First-principles data

When the cubic RuAl (100)/orthorhombic K2PtS2 (011) interface is calculated with r²SCAN+rVV10 (remark: this method failed a lab check: work of separation), the work of separation is 1.62 J/m². When the cubic Ca (110)/monoclinic ScAl3N4 (010) [wurtzite (11-20)] interface is calculated with r²SCAN+rVV10 (remark: this method failed a lab check: work of separation), the work of separation is 1.49 J/m². We ran r²SCAN+rVV10 on the tetragonal HgCdTe2 (001) [zincblende (100)]/cubic InSb (100) interface and found that its work of separation is 0.917 J/m², its shortest distance across is 2.72 Å and its interface dipole is 0.171 eV. When P63/mmc Mg(0001) on I4/mmm La2O2Te(103) is calculated with r²SCAN+rVV10 (remark: this method failed a lab check: work of separation), the work of separation is 0.780 J/m². We ran r²SCAN+rVV10 on the rhombohedral RbHoS2 (0001)/cubic InP (111)A interface, lattice match 3 and found that its work of separation is 0.326 J/m², its shortest distance across is 3.44 Å and its interface dipole is -1.59 eV. We ran r²SCAN+rVV10 on Fd-3m MgCu2(100) on P21/c NdS2(100) (remark: this method failed a lab check: work of separation) and found that its work of separation is 1.18 J/m². We ran r²SCAN+rVV10 on the rhombohedral Bi (0001)/orthorhombic GeSe (100) interface (remark: this method failed a lab check: work of separation) and found that its work of separation is 0.392 J/m². When the rhombohedral CuInO2 (01-12)/hexagonal CdS (10-10) interface is calculated with r²SCAN+rVV10, the work of separation is 0.697 J/m², the shortest distance across is 2.31 Å and the interface dipole is -0.413 eV. When the rhombohedral AgScO2 (0001)/orthorhombic PdF4 (110) interface is calculated with r²SCAN+rVV10, the work of separation is 1.66 J/m², the shortest distance across is 2.16 Å and the interface dipole is -4.44 eV. When the cubic RuSi (100)/cubic Si (111) interface, lattice match 2 is calculated with r²SCAN+rVV10, the work of separation is 3.28 J/m², the shortest distance across is 2.30 Å and the interface dipole is 0.128 eV. We ran r²SCAN+rVV10 on the body-centered cubic Na (100)/tetragonal FeF2 (110) interface (remark: this method failed a lab check: work of separation) and found that its work of separation is 0.780 J/m². We ran r²SCAN+rVV10 on the delafossite PtCoO2 (0001)/rhombohedral MgTiO3 (0001) interface (remark: this method failed a lab check: work of separation) and found that its work of separation is 2.57 J/m². When the rhombohedral MgPdF6 (0001)/hexagonal WSe2 (0001) interface is calculated with r²SCAN+rVV10, the work of separation is 0.483 J/m², the shortest distance across is 2.86 Å and the interface dipole is 3.15 eV. When the orthorhombic Bi2SiO5 (110)/cubic SrTiO3 (110) interface is calculated with r²SCAN+rVV10, the work of separation is 1.16 J/m², the shortest distance across is 2.10 Å and the interface dipole is -1.08 eV. When the hexagonal C (0001)/cubic BaSnO3 (100) interface is calculated with r²SCAN+rVV10 (remark: this method failed a lab check: work of separation), the work of separation is 0.448 J/m². We ran r²SCAN+rVV10 on I4/mmm NbPd3(101) on Fm-3m Cu(111), fit 3 and found that its work of separation is 3.69 J/m², its shortest distance across is 2.37 Å and its contact potential is -0.307 eV. We ran r²SCAN+rVV10 on the half-Heusler NbFeSb (110)/orthorhombic Sc2S3 (001) interface and found that its work of separation is 1.23 J/m², its shortest distance across is 2.30 Å and its interface dipole is -0.279 eV. When P-3m1 Sm2O2S(0001) on F-43m AlP(110), fit 4 is calculated with r²SCAN+rVV10, the work of separation is 0.900 J/m², the shortest distance across is 1.77 Å and the interface dipole is -1.66 eV. We ran r²SCAN+rVV10 on Im-3m K(110) on Im-3m Mo(110) and found that its work of separation is 1.03 J/m², its shortest distance across is 3.39 Å and its contact potential is -2.31 eV. We ran r²SCAN+rVV10 on the cubic BeSe (110)/orthorhombic MoO3 (100) interface and found that its work of separation is 0.515 J/m², its shortest distance across is 1.61 Å and its interface dipole is -0.448 eV. We ran r²SCAN+rVV10 on Fm-3m TiN(100) on P42/mnm IrO2(110) and found that its work of separation is 2.54 J/m², its shortest distance across is 1.89 Å and its contact potential is -3.23 eV. When P63/mmc Ti(0001) on P63mc MoN(11-20) is calculated with r²SCAN+rVV10, the work of separation is 5.86 J/m², the shortest distance across is 2.08 Å and the contact potential is 0.689 eV. We ran r²SCAN+rVV10 on the cubic LaSn3 (100)/cubic CoSi (100) interface and found that its work of separation is 2.21 J/m², its shortest distance across is 2.41 Å and its contact potential is -1.32 eV. We ran r²SCAN+rVV10 on the face-centered cubic Au (110)/cubic CdS (110) interface (remark: this method failed a lab check: work of separation) and found that its work of separation is 1.16 J/m². When Im-3m Ta(110) on P63/mmc La(0001) is calculated with r²SCAN+rVV10, the work of separation is 2.85 J/m², the shortest distance across is 3.00 Å and the contact potential is 1.60 eV. We ran r²SCAN+rVV10 on the rhombohedral LiCoO2 (0001)/hexagonal MoSe2 (0001) interface and found that its work of separation is 0.448 J/m², its shortest distance across is 2.64 Å and its interface dipole is -1.73 eV. When the tetragonal TiAl (001)/tetragonal CdSiAs2 (110) interface is calculated with r²SCAN+rVV10 (remark: this method failed a lab check: work of separation), the work of separation is 3.14 J/m². We ran r²SCAN+rVV10 on the tetragonal YSi2 (001)/cubic TiW (100) [bcc (100)] interface and found that its work of separation is 3.97 J/m², its shortest distance across is 2.45 Å and its contact potential is 0.728 eV. When Pm-3m HfRu(100) on P6322 CaTa4O11(10-12) is calculated with r²SCAN+rVV10 (remark: this method failed a lab check: work of separation), the work of separation is 2.87 J/m². When the columbite-type CaNb2O6 (110)/B1 KF (100) interface is calculated with r²SCAN+rVV10, the work of separation is 0.690 J/m², the shortest distance across is 2.01 Å and the interface dipole is 2.19 eV. When R-3c TeO3(0001) on Pnma BaCu2Se2(001) is calculated with r²SCAN+rVV10, the work of separation is 2.69 J/m², the shortest distance across is 1.74 Å and the interface dipole is 3.44 eV. When the HfO2 (011) (Pbca)/rhombohedral CaPtF6 (01-12) interface is calculated with r²SCAN+rVV10, the work of separation is 0.963 J/m², the shortest distance across is 2.17 Å and the interface dipole is -0.614 eV.